DFT results

## Pd₄Cu₃ intermetallic in C2/m, (310) facet
r²SCAN results
E_vac − E_F: 4.86 eV

## LuTa₃O₉ (lutetium tantalum oxide) in P2₁/m
r²SCAN results
computed smallest valence-to-conduction band separation at the same k-point: 4.07 eV

## CdAlBiTe (cadmium aluminum bismuth telluride) in R3m
GGA-PBEsol results
atomic volume: 32.9 A^3/atom

## CaW₂O₆ (calcium tungsten oxide) in Pnma
r2SCANh results
computed E_gap: 0.00 eV

## CuPt-ordered InSb₀.₅As₀.₅
r2SCAN+rVV10 results
E_f: -0.25 eV atom⁻¹

## CaCe₄Nb₂O₁₂ (calcium cerium niobium oxide) in C2/m, temperature: 300, mass of: Ca, mass: 140.0
Boltzmann equation in PET-OMat, on a structure that the potential relaxed and DFT didn't, with Ca's mass set to 140 results
relative coherence contribution to the lattice thermal conductivity at 300 K (BTE, machine-learned potential, mass of one element modified): 12.03 %
Γ_4ph/Γ_total of heat-carrying modes (300 K, MLIP-based BTE, modified mass for one element): 5.4 %
mean free path Λ_50 at which the normalized cumulative κ_lat reaches 0.5 (BTE with an ML potential, one element's mass modified, T = 300 K): 22.9 nm
lattice thermal conductivity along the a axis at 300 K from the Boltzmann transport equation using a machine learning interatomic potential, with the mass of one element altered: 3.02 W m-1 K-1
b-axis lattice thermal conductivity κ_lat at 300 K with mass substitution on one element (machine-learned interatomic potential, phonon BTE): 3.50 W m-1 K-1
MLIP-based κ_ph parallel to c at 300 K from the Peierls–Boltzmann equation, with one element assigned a different atomic mass: 2.87 W m-1 K-1

## Sc3MgN in Pm-3m
r²SCAN results
rms group velocity of electrons at the Fermi energy: 1.13 10⁵ m/s

## marcasite-type ruthenium diantimonide
HSE results
HSE06 BTE lattice thermal conductivity κ_L in the best-conducting direction at 300 K: 30.46 W m-1 K-1

## CaCu₂O₄ (calcium copper oxide) in I4₁/a
derived from AMSET without the carriers' screening of phonons (r2SCAN's bands fitted to HSE06's, with spin-orbit coupling), and from the phonons' Boltzmann equation (r2SCAN+U) results
peak n-type ZT at 900 K with the lattice thermal conductivity scaled from 300 K: 0.117

## ordered Mg₀.₂₅Hg₀.₂₅Cd₀.₅S in I4̄2m
a fit to the RPA's screening (on r2SCAN's bands) results
inverse screening length μ: 1.21 Å⁻¹

## Nd₂Co₂Al intermetallic in Immm
GGA-PBEsol results
G: 26 GPa
E-modulus: 70 GPa

## Ir₂InB₂ (iridium indium boride) in Cmmm
r²SCAN results
E_f: 0.11 eV atom⁻¹